Simulation summary

ordered Hf₁.₅Ti₁.₅Al [Pmmm, orthorhombic], Sn at the Al position, 1 in every 8 substituted by MVS → density of states within about 0.4 eV of the Fermi level 1.017 states/eV per atom
FrCdP [P4/nmm, tetragonal], (1 0 0) face, 15.7 Å thick layer by r2SCAN → ionization energy 2.95 eV
V₂TiO₅ [Cmcm, orthorhombic], (0 0 1) face, 14.6 Å thick layer by PBEsol → density of states within about 0.2 eV of the Fermi level 0.727 states/eV per atom, spin polarisation near the Fermi level 99.38 %
TiMoSTe3 [P3m1], neutral S-on-Mo antisite, 54-atom cell by rVV10 → largest spin moment on one atom 0.109 μB
Co4PdNi [P-6m2], neutral Pd vacancy, 54-atom cell by PBEsol → mean outward shift of the defect site's first shell of neighbours -0.044 Å, largest shift of a host atom 0.059 Å
Sr₅Pb₃F [Fmmm, orthorhombic] by vdW-DF3-opt1 → density of states within about 0.4 eV of the Fermi level 0.608 states/eV per atom
H₃OBr [R3m, rhombohedral] by HSE06+D3 → calculated band gap 5.73 eV
RhNi₅Cu₆ [P2/m, monoclinic], (0 0 1) face, 6.1 Å thick layer by r2SCAN → net moment 0.36 μB/atom
Y₃PtAl₃Ge₂ [P6̄2m, hexagonal], neutral Pt interstitial, supercell size: 27 atoms by r2SCAN → density of states within about 0.4 eV of the Fermi level 0.356 states/eV per atom
LaAuO₃ [P2₁/m, monoclinic], (1 0 0) face, 7.6 Å thick layer by HSEsol → ionization energy 5.24 eV
NbMnFeAl [F4̄3m, cubic], (1 1 0) face, 6.2 Å thick layer by HISS → density of states within about 0.2 eV of the Fermi level 0.280 states/eV per atom, spin polarisation near the Fermi level 45.70 %, largest spin moment on one atom 4.061 μB
Ca2Zn2S3O [Pmm2] by WC → calculated band gap 1.64 eV